BaCu2Te2 [I4/mmm]; r2SCAN; ΔEf: -0.81 eV/atom
RaBe2SeBr4 [P-421m]; r²SCAN+rVV10; ΔEf: -1.52 eV/atom
Se8IBr [P1]; rev-vdW-DF2; ΔEf: 0.00 eV/atom
FeWCl5 [C2/m]; r²SCAN+U+rVV10; ΔEf: -1.13 eV/atom